DFT results

Crystal & Case & Method & Remark & QCC C_Q for In-115 [MHz] & Quadrupole asymmetry parameter η \\
\hline
amorphous InGaZnO4 & In atom (bonded to 5 O and 1 H; to 5 O without the defect; 2.08 Å from the defect) at interstitial H (charge -1; as H on metal; nearest metals In at 2.1 Å, In at 2.1 Å, Zn at 2.7 Å, Ga at 2.7 Å and In at 2.7 Å) & r2SCAN & such values missed their lab check, which had only other elements; a learned potential made the glass; usually not the lowest form at this charge; the sign means little, as η is near 1 & -188 & 0.98 \\